First-principles data

- Ca2Ti2SnO8 [#12]: vdW-DF2 (remark: doubtful) electron effective mass 2.28 m_e
- W3Mo2S7Se3 [#8]: HISS+SOC (remark: doubtful) electron effective mass 0.54 m_e
- RbYIn2I6 [R3]: r²SCAN (remark: doubtful) electron effective mass 1.84 m_e
- Sr2Ca2Bi2S [#69]: GGA-PBEsol (remark: doubtful) electron effective mass 0.23 m_e
- In2Al3GaAs4Sb2 [#1]: GGA-PBEsol (remark: doubtful: it relaxed to a cell whose proportions differ from the given one's by over 8%) electron effective mass 0.05 m_e
- CdZn4S4Se [#119]: GGA-PBEsol electron effective mass 0.14 m_e
- ScInS3 [#36], sheet, 1L: rVV10 (remark: doubtful) electron effective mass 0.54 m_e
- WMo2S3Te3 [#8]: r2SCAN+rVV10 (remark: doubtful) electron effective mass 0.55 m_e
- Cs4MgP2 [#166]: GGA-PBEsol electron effective mass 0.26 m_e
- ordered BaSe0.25Te0.75 [#65]: r²SCAN (remark: doubtful) electron effective mass 0.39 m_e
- Hf2TiS5Se [Cm]: SCAN+rVV10 (remark: doubtful) electron effective mass 0.67 m_e
- Cs2Mg2Zn6As5P [#42]: HSE electron effective mass 0.23 m_e
- Cs2KMoCl6 [#225]: GGA-PBEsol electron effective mass 1.77 m_e
- La2Si2O7 [#96]: GGA-PBEsol (remark: doubtful: two programs disagree under PBEsol) electron effective mass 2.00 m_e
- Pb5S2I6 [#12], sheet, 1L: r2SCAN+rVV10 electron effective mass 0.41 m_e
- Mg6STe5 [#12]: GGA-PBEsol (remark: doubtful) electron effective mass 0.23 m_e